First-principles data

When Cu5Co13Y6 (space group No. 164) is calculated with r2SCAN (remark: the magnetic order is undecided), the net magnetization is 0.7 Bohr magnetons per atom.
We ran r2SCAN+rVV10 on AgKI2 (space group No. 113) and found that its computed direct band gap is 2.38 eV.
When Fe2O3 (space group C2/m) is calculated with r2SCAN linear response, Monte Carlo, the Curie point from linear-response theory is 945 K. Experimentally, Fe2O3 (γ, Fd-3m) has a Curie temperature of 600 °C (approximate).
We ran r2SCAN+U on Mo6CoZn5O24 (space group No. 115) and found that its formation enthalpy is -1.8 eV per atom.
When CuRhSrGe2 (space group No. 119) is calculated with r2SCAN+rVV10, the volume is 19 A^3/atom.
When HfNbNi2 (space group R3m) is calculated with r2SCAN (remark: the magnetic order is undecided), the net magnetization is 0.0 Bohr magnetons per atom.
We ran r2SCAN on the (100) surface plane of Li6NI3 (space group No. 225) (remark: perhaps lowered by a distortion) and found that its surface energy is 0.2 J/m².
We ran BEEF-vdW on Ta4AlK3Si2O17 (space group No. 12) (compare: mixture) and found that its formation energy calculated with the BEEF-vdW functional is -2.683 eV per atom, its BEEF-vdW ensemble spread in E_form is 0.279 eV per atom, its ensemble error estimate for the energy with respect to the mixture of competing phases is 27 meV/atom and its fraction of the ensemble in which it is lower in energy than the mixture of competing phases is 0.00 %.